Simulation summary

DD-RSH-CAM run on zinc-blende ZnS (#216), K_i finished: nearest-neighbour K–Zn distance, charge state +1 = 2.62 Å, nearest-neighbour K–S distance, charge state 0 = 2.65 Å